First-principles data

compound & case & theory & remark & C_Q (e²qQ/h) of ⁷¹Ga [MHz] & quadrupolar asymmetry parameter η$_{Q}$ \\
\hline
amorphous InGaZnO4 of low density (5.24 g/cm³) & Ga atom (neighbours O at 1.83, 1.88 and 1.91 Å; H at 1.58 Å; nearest metal Zn at 2.70 Å; 1.55 Å from the defect) at an O vacancy holding one H (charge +1; as H on metal; the missing O was bonded to 1 In, 1 Ga and 1 Zn; nearest metals Ga at 1.5 Å, Zn at 2.4 Å, In at 3.3 Å, Zn at 3.4 Å and Zn at 3.4 Å) & LAK on r2SCAN geometries & such values missed their lab check; a learned potential made the glass; the sign means little, as η is near 1 & 21.0 & 0.94 \\